First-principles data

crystal	symmetry	system	method	remark	Seebeck coefficient at 900 K (doping 1e+18 per cm³) [μV/K]	Seebeck coefficient at 900 K (doping 1e+19 per cm³) [μV/K]	Seebeck coefficient at 900 K (doping 1e+20 per cm³) [μV/K]	Seebeck coefficient at 900 K (doping 1e+21 per cm³) [μV/K]
Sr2Hf7O16	R-3	holes	HSE06 + spin-orbit coupling	-	780	582	384	192
tetragonal inverse spinel Mg$_{2}$SnO$_{4}$	-	holes in the valence band	r2SCAN + spin-orbit coupling	-	859	661	463	269
tetragonal KHF$_{2}$	-	holes in the valence band	r2SCAN + spin-orbit coupling	The holes are so heavy that they may hop rather than move in bands, which the calculation assumes	941	743	544	346
Zn$_{4}$InAs$_{3}$	R-3m	holes in the valence band	r2SCAN + spin-orbit coupling	The undoped crystal's own electrons and holes change the coefficient by 10 μV/K or more up to 10²¹ per cm³ at 300 K, up to 10²¹ at 600 K and up to 10²¹ at 900 K, and the second set's often at heavier doping and lower temperature too. Those values, of which some even have their sign reversed, hang on the overlap, and on giving electrons and holes the same relaxation time. r2SCAN can close a real gap. HSE06 gives these bands no gap	-17	-17	-15	3
Cu$_{2}$O	Fd-3m	electrons as charge carriers	HSE06 + spin-orbit coupling	-	-636	-438	-245	-86
Cs$_{2}$PtH$_{4}$	P4$_{2}$/mnm	holes in the valence band	HSE06 + spin-orbit coupling	The holes are so heavy that they may hop rather than move in bands, which the calculation assumes	818	620	421	218
InCl3	C2/m	electrons	HSE06 + spin-orbit coupling	-	-568	-371	-192	-89
Ba$_{4}$Mg(CN$_{2}$)$_{4}$F$_{2}$	P2$_{1}$/c	holes in the valence band	r2SCAN + spin-orbit coupling	-	742	544	346	151